Calculated properties

## random zinc-blende ZnSe0.75Te0.25 alloy
r²SCAN results
mean Bader charge of Zn: 0.78 e
mean Bader charge of Se: -0.84 e
mean Bader charge of Te: -0.61 e

## ZnO, layered hexagonal, buckling suppressed by constraint, Be dopant on 50% of cation sites, zero external stress, random alloy modelled by one Zn24Be24O48 SQS
r2SCAN+rVV10 results
mean Bader charge on Zn atoms: 1.31 e
mean Bader charge on Be atoms: 1.76 e
mean Bader charge on O atoms: -1.54 e

## B4 ZnO with 2.08% Se occupancy of the anion site, Zn48O47Se supercell, cell shape and volume relaxed to zero stress
r2SCAN+rVV10 results
mean Bader charge on Zn atoms: 1.28 e
mean Bader charge on O atoms: -1.29 e
mean Bader charge on Se atoms: -0.88 e

## rs-ZnO with 8.33 cation% Be, zero external stress, random alloy modelled by one Zn44Be4O48 SQS
r2SCAN+rVV10 results
mean Bader charge on Zn atoms: 1.34 e
mean Bader charge on Be atoms: 1.76 e
mean Bader charge on O atoms: -1.37 e

## ZnO (wurtzite), Mg content 8.33% of cation sites, zero external stress, random alloy modelled by one Zn44Mg4O48 SQS
r2SCAN+rVV10 results
mean Bader charge on Zn atoms: 1.29 e
mean Bader charge on Mg atoms: 1.74 e
mean Bader charge on O atoms: -1.32 e

## ZnO, layered hexagonal, buckling suppressed by constraint, Mg dopant on 50% of cation sites, pinned to the wurtzite polymorph's (0001) surface mesh, biaxial in-plane strain of -3%, cation disorder from a single Zn24Mg24O48 SQS
r2SCAN+rVV10 results
mean Bader charge on Zn atoms: 1.25 e
mean Bader charge on Mg atoms: 1.73 e
mean Bader charge on O atoms: -1.49 e

## ZnO, layered hexagonal, buckling suppressed by constraint, Mg dopant on 4.17% of cation sites, zero external stress, random alloy modelled by one Zn46Mg2O48 SQS
r2SCAN+rVV10 results
mean Bader charge on Zn atoms: 1.31 e
mean Bader charge on Mg atoms: 1.75 e
mean Bader charge on O atoms: -1.33 e

## wurtzite ZnO co-doped with Na (25% of cation sites) and Ga (25% of cation sites), zero external stress, random alloy modelled by one Zn24Na12Ga12O48 SQS
r2SCAN+rVV10 results
mean Bader charge on Zn atoms: 1.28 e
mean Bader charge on Na atoms: 0.86 e
mean Bader charge on Ga atoms: 1.89 e
mean Bader charge on O atoms: -1.33 e

## wurtzite Zn0.67Mg0.33O with Al on 8.33% of the cation sites and compensating vacancies on 4.17% of the cation sites, stress-free, one quasi-random Zn26Mg16Al4O48 cell
r2SCAN+rVV10 results
mean Bader charge on Zn atoms: 1.28 e
mean Bader charge on Mg atoms: 1.74 e
mean Bader charge on Al atoms: 2.57 e
mean Bader charge on O atoms: -1.48 e

## ZnO (wurtzite), Sr content 33.3% of cation sites, zero external stress, random alloy modelled by one Zn32Sr16O48 SQS
r2SCAN+rVV10 results
mean Bader charge on Zn atoms: 1.25 e
mean Bader charge on Sr atoms: 1.54 e
mean Bader charge on O atoms: -1.35 e

## ZnO, layered hexagonal, buckling suppressed by constraint, Cd dopant on 50% of cation sites, zero external stress, random alloy modelled by one Zn24Cd24O48 SQS
r2SCAN+rVV10 results
mean Bader charge on Zn atoms: 1.30 e
mean Bader charge on Cd atoms: 1.23 e
mean Bader charge on O atoms: -1.26 e

## ZnO (wurtzite), Cd content 25% of cation sites, (0001) film, +2% biaxial strain, one Zn36Cd12O48 SQS
r2SCAN+rVV10 results
mean Bader charge on Zn atoms: 1.29 e
mean Bader charge on Cd atoms: 1.21 e
mean Bader charge on O atoms: -1.27 e